At the DFT-r2SCAN level, Ru2VCr2N5 [R3m] (remark: doubtful: it includes the strain energy of another functional's geometry) shows a formation energy of -0.26 eV per atom.

At the DFT-PBEsol level, ordered Mg0.25Zn0.75Se0.25S0.25Te0.5 [Cm] shows a formation energy of -0.68 eV per atom.

According to DFT-PBEsol, NaCdSi [P4/nmm] has a formation energy of 0.10 eV per atom.

According to DFT-r2SCAN, GdAu2Mg [Fm-3m] has a formation energy of -0.76 eV per atom.

According to DFT-PBEsol, Ba2YTaO6 (barium yttrium tantalate) [P4/mmm] has a formation energy of -3.11 eV per atom.

At the DFT-r2SCAN level, MgRuIrSn [F-43m] shows a formation energy of -0.33 eV per atom.

According to DFT-PBEsol, HfSiC2 [P63mc] has a formation energy of -0.06 eV per atom.

At the DFT-PBEsol level, Rb3TaSeTe3 [R3m] shows a formation energy of -0.81 eV per atom.

At the LAK level, GaAl2N2As [P3m1] (remark: doubtful: it includes the strain energy of another functional's geometry) shows a formation energy of -0.68 eV per atom.

At the RPA@PBEsol level, VCo2Ge [Fm-3m] (remark: doubtful: it includes the strain energy of another functional's geometry) shows a formation energy of -0.22 eV per atom.

At the DFT-r2SCAN level, Sr2BO3Br [P321] shows a formation energy of -2.86 eV per atom.

According to RPA@r²SCAN, Nb5Ge [P-62m] has a formation energy of 0.05 eV per atom.

At the DFT (LDA) level, SrSn2Te3 [Immm] shows a formation energy of -0.73 eV per atom.

At the BLYP level, RbBaP [F-43m] shows a formation energy of -0.86 eV per atom.

According to DFT-r2SCAN, Ba3CaGe2O9 [P-3m1] has a formation energy of -2.41 eV per atom.

At the DFT-r2SCAN level, Ti6W5Ru [Immm] shows a formation energy of -0.04 eV per atom.

At the r²SCAN+D4 level, C8H6Cl4 [P-1] shows a formation energy of -0.19 eV per atom.

At the DFT-HSE06 level, SrHgAs [P-6m2] shows a formation energy of -0.63 eV per atom.

At the SevenNet-0 (machine-learned potential) level, Sr3In2O6 [I4/mmm] shows a formation energy of -2.21 eV per atom.

At the MS-PBEl level, Hg7S6Te [R-3m] (remark: doubtful: it includes the strain energy of another functional's geometry) shows a formation energy of 0.11 eV per atom.

At the DFT-r2SCAN level, AuBi2S3F [P21/m] shows a formation energy of -0.62 eV per atom.

According to DFT-PBEsol, La5Zn3 [P63/mcm] has a formation energy of -0.14 eV per atom.

According to TM, Ti6CuP2 [P-62m] has a formation energy of -0.76 eV per atom.

At the DFT-PBEsol level, ordered LaSe0.8S0.2 [I4/mmm] shows a formation energy of -2.07 eV per atom.